Simulation summary

When a 2D form of BiSbSTe2 is calculated with PBE+D3(BJ), the formation energy is -0.1 eV/atom.
We ran PBE on Be8Cu2MgCd (space group P-4m2) (1 + 1 superlattice) and found that its calculated band gap is 0.0 eV.
We ran SCAN on Ba2TiSnO6 (space group #123) and found that its calculated band gap is 2.3 eV.
We ran rev-vdW-DF2 on a 2D form of MoTe2 (double layer, interlayer rotation 180°, Te at the Mo top site) and found that its E_vac − E_CBM is 4.1 eV.